First-principles data

Task: estimate the r²SCAN result for tetragonal K₂HfCl₄Br₂ in I4/m.
Answer: cell volume per atom 30.0 Å³/atom